formula	symmetry	system	functional	remark	substitutional energy [eV]
Ti6Al2N	P-3m1	Zn substituting for Al, 1 in 6	PET-MAD-S 1.6 (machine-learned potential)	-	0.81
InGaP2	P-4m2	Sn substituting for Ga (site 3 of 3), 1 in 8	r2SCAN	-	1.79
In<sub>7</sub>P<sub>6</sub>As	R3m	Pb-for-In substitution (site 2 of 7), 1 of 21 replaced	HSE06	doubtful: it includes the strain energy of another functional's geometry	1.81
CrPt<sub>6</sub>Ga	P4/mmm	Pb-for-Ga substitution, 1 of 4 replaced	r2SCAN	-	1.67